Simulation summary

[PBEsol ΔSCF on r2SCAN+rVV10 geometries] TaN(100) (cubic, clean, distorted), surface Ta atom (bonded to 5 N, and to C of the adsorbate; 0.5 Å below the adsorbate-free surface's top heavy atom) beside reacted CH3F (split into CH3 (on Ta) and F (on Ta)), θ = 0.65 nm⁻² (remark: its lab check passed, but had no case like this; the thin slab distorts; the surface is metastable, as it has a lower form; the slab is probably too thin, so it may be 0.4 eV off; other products may be lower): Ta 4f7/2 CLS relative to the substrate component = -0.33 eV
[LAK with a full core hole on r2SCAN geometries] melt-quenched amorphous InGaZnO4 (quench rate 3 K/ps), O atom (neighbours Zn at 1.99 Å (which has 4 O), In at 2.04 Å (4 O), In at 2.10 Å (5 O); 2.31 Å from the defect) at an O vacancy (charge +2; the missing O was bonded to 2 In, 1 Ga and 1 Zn; nearest metals In at 2.3 Å, Zn at 2.4 Å, In at 2.4 Å, Ga at 2.7 Å and Zn at 3.2 Å), smeared by 1 eV, energy axis anchored to the peak position measured for ZnO (remark: such values missed their lab check; a learned potential made the glass): O K-edge onset energy (σ = 0.25 Mb) = 530.24 eV, centre of gravity of the oxygen K-edge X-ray absorption spectrum over 528–548 eV = 537.98 eV, O K-edge NEXAFS peak position (1st of 5) = 530.5 eV, photon energy of O K-edge absorption peak 2 of 5 = 532.5 eV, O K-edge absorption peak energy (3rd of 5 peaks) = 535.1 eV, X-ray absorption peak energy Ep (O K edge, 4th of 5 peaks) = 540.8 eV